## BaCdCu (P-6m2)
BLYP results
B_0: 38 GPa

## HfCoCuAl (Pmm2)
GGA-PBEsol results
B_0: 148 GPa

## Ba2MgAl2As4 (C2/m)
PET-OMAD-S (machine-learned potential) results
B_0: 45 GPa

## Ag4SiGeSe2S4 (Cm)
SevenNet-l3i5 (machine-learned potential) results
B_0: 48 GPa

## Ba2Ca4HfO8 (I4/mmm)
MACE-MPA-0 (machine-learned potential) results
B_0: 87 GPa

## CaPdSb2O6 (R3)
r2SCAN meta-GGA results
remark: doubtful: this method may have relaxed the cell to another structure than the given one
B_0: 47 GPa

## NaLiLaScTe4 (P2/m)
GGA-PBEsol results
B_0: 34 GPa

## Ta2CrCo3 (R-3m)
HSE06 hybrid DFT results
B_0: 273 GPa

## SrPd2In5 (Immm)
GGA-PBEsol results
B_0: 67 GPa

## Ca4AlGa3O10 (Fmm2)
SevenNet-l3i5 (machine-learned potential) results
B_0: 117 GPa

## SrNiSO6 (P312)
DFT-LDA results
B_0: 142 GPa

## HfTiGe2C4 (P3m1)
GGA-PBEsol results
B_0: 162 GPa